Calculated properties

Task: estimate the PBEsol result for GeRuTa(11-20) surface in P-6m2 (8.5 Å film).
Answer: work function 4.57 eV